crystal	symmetry	case	method	result
Ta5Pt	Cmmm	(100) face, 10.0 Å thick film	r²SCAN+SOC	average DOS within approximately ±0.2 eV of the Fermi level 0.931 states/eV per atom
Fr4RbBr5	Immm	(100) face, 5.1 Å thick film	GGA-PBEsol	valence band maximum below the vacuum level 5.46 eV